First-principles data

We ran ωB97M-V//ωB97X-D3(BJ) on the gas-phase dissociative ionization e⁻ + MoCl2(OMe) → MoCl2 + OCH3⁺ (rearranged) + 2 e⁻ (remark: not checked against measurements) and found that its minimum energy thermochemically required for the reaction at 0 K is 10.96 eV.

We ran B2GP-PLYP-D3(BJ)//ωB97X-D3(BJ) on the electron-attachment-induced fragmentation of vapor-phase WF(OH) into W(OH)⁻ and neutral F (remark: not checked against measurements; a ground state's spin is unsure) and found that its minimum energy thermochemically required for the reaction at 0 K is 5.64 eV.

We ran B2GP-PLYP-D3(BJ)//ωB97X-D3(BJ) on the gas-phase dissociative electron attachment e⁻ + CoCp(CNMe) → CoCp + CNMe⁻ (as loosely held pieces) (CNMe: methyl isocyanide) (remark: not checked against measurements) and found that its minimum energy thermochemically required for the reaction at 0 K is 2.40 eV.

We ran CCSD(T)//ωB97X-D3(BJ) on the gas-phase dissociative electron attachment e⁻ + Ru(Me-amd) → Ru + Me-amd⁻ (Me-amd: N,N'-dimethylacetamidinato) (remark: not checked against measurements; a ground state's spin is unsure; an atom's spin-orbit lowering may be too small) and found that its minimum energy thermochemically required for the reaction at 0 K is 1.15 eV.

We ran ωB97M-V//ωB97X-D3(BJ) on the gas-phase dissociative ionization e⁻ + MgCl(NCO) → Mg(NCO) + Cl⁺ + 2 e⁻ (remark: not checked against measurements) and found that its minimum energy thermochemically required for the reaction at 0 K is 17.82 eV.

When the gas-phase dissociative electron attachment e⁻ + Y(EtCp)2 → Y(EtCp) + EtCp⁻ is calculated with ωB97M-V//ωB97X-D3(BJ) (remark: not checked against measurements; a ground state's spin is unsure), the minimum energy thermochemically required for the reaction at 0 K is 2.40 eV.

When the electron-induced heterolytic cleavage Si(O)HBr → SiHBr⁺ + O⁻ in the gas phase is calculated with B2GP-PLYP-D3(BJ)//ωB97X-D3(BJ) (remark: not checked against measurements), the minimum energy thermochemically required for the reaction at 0 K is 13.53 eV.

We ran r2SCAN-D4//ωB97X-D3(BJ) on the gas-phase dissociative ionization e⁻ + MoCl3(NMe2) → MoCl3 + NMe2⁺ + 2 e⁻ (remark: not checked against measurements; a ground state's spin is unsure; the ion is taken intact, though it has a lower isomer) and found that its minimum energy thermochemically required for the reaction at 0 K is 11.47 eV.

When the gas-phase dissociative ionization e⁻ + NEt2 → CH3CHNCH2CH3 + H⁺ + 2 e⁻ (parent molecule: diethylaminyl radical) is calculated with PBE0-D3(BJ)//ωB97X-D3(BJ) (remark: not checked against measurements), the minimum energy thermochemically required for the reaction at 0 K is 14.99 eV.

When the gas-phase dissociative electron attachment e⁻ + RuF3(NH2) → RuF2(NH2)⁻ + F is calculated with ωB97M-V//ωB97X-D3(BJ) (remark: not checked against measurements; a ground state's spin is unsure), the minimum energy thermochemically required for the reaction at 0 K is 1.32 eV.

When the EI fragmentation CoI(CO) + e⁻ → [CO]⁺ + CoI + 2e⁻ (gas phase) is calculated with B2GP-PLYP-D3(BJ)//ωB97X-D3(BJ) (remark: not checked against measurements), the minimum energy thermochemically required for the reaction at 0 K is 15.93 eV.

We ran B2GP-PLYP-D3(BJ)//ωB97X-D3(BJ) on the gas-phase dissociative ionization e⁻ + InCl3(py) → InCl2(py) + Cl⁺ + 2 e⁻ (py: pyridine) (remark: not checked against measurements) and found that its minimum energy thermochemically required for the reaction at 0 K is 16.89 eV.

When the gas-phase dissociative ionization e⁻ + ZnCpEt → ZnEt + Cp⁺ + 2 e⁻ is calculated with ωB97M-V//ωB97X-D3(BJ) (remark: not checked against measurements), the minimum energy thermochemically required for the reaction at 0 K is 11.38 eV.

We ran PBE0-D3(BJ)//ωB97X-D3(BJ) on the gas-phase dissociative ionization e⁻ + AsH2(NHtBu) → AsH(NHtBu)⁺ + H + 2 e⁻ (remark: not checked against measurements) and found that its minimum energy thermochemically required for the reaction at 0 K is 9.49 eV.

When the gas-phase dissociative ionization e⁻ + Ru(cod)(CO)3 → Ru(cod)(CO)2⁺ + CO + 2 e⁻ (cod: 1,5-cyclooctadiene) is calculated with r2SCAN-D4//ωB97X-D3(BJ) (remark: not checked against measurements), the minimum energy thermochemically required for the reaction at 0 K is 8.08 eV.

When the gas-phase ion-pair formation e⁻ + n-Si4H10 → Si2H5⁺ + Si2H5⁻ + e⁻ (parent molecule: tetrasilane) is calculated with PBE0-D3(BJ)//ωB97X-D3(BJ) (remark: not checked against measurements), the minimum energy thermochemically required for the reaction at 0 K is 9.07 eV.